Computed values

HISS predicts that silver-site platinum (site 2 of 3) in monoclinic Ag5Cu4 intermetallic (space group C2/m) (on 1 of 20 sublattice sites) has a DOS near E_F (about ±0.4 eV) of 0.236 states/eV per atom.